Simulation summary

Nb (Im3̄m, no. 229), substitutional Au on the Nb site at the 1/2⟨111⟩ screw dislocation, b = 1/2⟨111⟩, line direction ⟨111⟩, defect spacing of 8.5 Å along the line / r2SCAN on PBEsol geometries (remark: this method missed its lab check in other metals; only the best place tried, as it's hardly bound or is repelled) / Eb to the dislocation, positive if attractive: -0.10 eV
amorphous In-Ga oxide (In:Ga = 1:1), O atom (bonded to 1 In and 3 Ga; to 1 In and 2 Ga without the defect; 3.01 Å from the defect) at an O vacancy with one H 2.1 Å away (charge -1; as H on metal; the missing O was bonded to 2 In and 1 Ga; the metals nearest to the vacant site are Ga at 1.6 Å, In at 2.0 Å, In at 2.2 Å, In at 3.7 Å and Ga at 3.7 Å) / DFT-r2SCAN (remark: such values missed their lab check; a learned potential made the glass; it may ionize in a larger cell; metals trap two of the electrons, and in HSE06 such forms are almost never as stable as charge +1) / ¹⁷O quadrupolar coupling constant C_Q: -2.55 MHz / asymmetry parameter η of the electric field gradient tensor: 0.75
clean (001) face of HfO₂ in the monoclinic phase, Si atom (bonded to 4 H, and to O and Hf of the surface) of intact adsorbed SiH4, adsorbed at an areal density of 0.95/nm² / r2SCAN+rVV10 (remark: the surface is metastable, as it has a lower form; at best metastable, as a reacted form is lower; a bond of the surface opens) / min. Si-H bond distance: 1.47 angstrom / longest Si–H bond length: 1.66 angstrom / Si–O bond length to the surface: 1.68 angstrom / Si–Hf bond length to the surface: 2.93 angstrom / vertical offset Δz from the highest non-H atom of the pre-adsorption surface: 0.8 angstrom
interstitial Ni in amorphous La₂O₃, mean over the most stable site of each cell / HSE06 on r2SCAN geometries (remark: not checked against measurements; a learned potential made the glass) / (3+/2+) triple donor level above the valence band: 0.91 eV / (2+/+) double donor level above the valence band: 2.46 eV